## Ti$_4$CSb$_2$P (P$\bar{3}$m1)
LAK results
volume: 16.8 Å³ per atom

## SnIn$_2$Te (I$\bar{4}$2d)
GGA-PBEsol results
volume: 35.9 Å³ per atom

## rock-salt TaC (Fm$\bar{3}$m), -1% biaxial strain in the (110) plane
PET-OMat-S (machine-learned potential) results
lowest optical phonon at the zone centre (negative if imaginary): 517.1 cm⁻¹

## NiPt$_2$Fe (P4/mmm), -1.5% uniaxial strain along [001]
HSE results
remark: without LO-TO splitting
top optical phonon: 250 cm⁻¹

## Hg4SiGe3Te4 (P3m1)
LDA results
volume: 24.7 Å³ per atom

## ZrAlSe (P4/nmm)
HSE results
bulk modulus: 109 GPa

## AlInB$_2$N$_4$ (Pm)
GGA-PBEsol results
transverse speed of sound in a polycrystal: 4.966 km/s
elastic Debye temperature: 791.8 K

## HgCdS2 (Cm), on the lattice of HgZnS2
HSE results
remark: doubtful: this method may have relaxed the cell to another structure than the given one; without LO-TO splitting
top optical phonon: 351 cm⁻¹

## CdSr$_2$O$_3$ (Imm2), +0.8% biaxial strain in the (001) plane
HSE results
volume: 15.9 Å³ per atom

## LaSi$_2$Ge$_3$ (Imm2)
r²SCAN results
mean distance from Si to its 3 nearest neighbours: 2.494 Å

## Ca$_4$SrS$_5$ (C2/m)
GGA-PBEsol results
remark: without LO-TO splitting
top optical phonon: 277 cm⁻¹

## Zn$_6$NbHf (P4/mmm)
r²SCAN results
resistivity from phonons at 300 K (in the basal plane): 25.43 μΩ cm
resistivity from phonons at 300 K (along c): 32.07 μΩ cm
electron-phonon coupling constant λ: 0.390
electrons' mean free path at 300 K: 6.293 nm